First-principles data

AlSb (F-43m), in tension along [100], other stresses relaxed / PBEsol (remark: not checked against measurements) / engineering strain corresponding to the ideal tensile strength 27.5 %
Ag3Sn (Pmmn, no. 59), D0ₐ-type (b < c < a), uniaxial tensile stress along [100] / r2SCAN (remark: not checked against measurements) / engineering strain corresponding to the ideal tensile strength 9.3 %
Cu3Sn (Pmmn, no. 59), D0ₐ-type (b < c < a), uniaxial tensile stress along [100] / RPBE (remark: not checked against measurements) / engineering strain corresponding to the ideal tensile strength 10 %
ruthenium (P63/mmc, no. 194), under [2-1-13] uniaxial tensile stress / r2SCAN (remark: not checked against measurements; in r2SCAN an instability sets in before the peak) / engineering strain corresponding to the ideal tensile strength 11.1 %
ZnS (P63mc), wurtzite structure, in tension along [2-1-10], other stresses relaxed / r2SCAN (remark: not checked against measurements) / engineering strain corresponding to the ideal tensile strength 25 %
beryllium oxide (P63mc, no. 186), WZ, [0001] tension, other σij = 0 / RPBE (remark: not checked against measurements) / engineering strain corresponding to the ideal tensile strength 9.4 %
rhenium (P63/mmc, no. 194), under [10-10] uniaxial tensile stress / r2SCAN (remark: not checked against measurements; in r2SCAN the structure is unstable, or nearly so, even before it's strained; earlier instabilities weren't tested) / engineering strain corresponding to the ideal tensile strength 25 %
Si (P63/mmc), hexagonal-diamond structure, in tension along [10-10], other stresses relaxed / PBEsol (remark: not checked against measurements) / engineering strain corresponding to the ideal tensile strength 20 %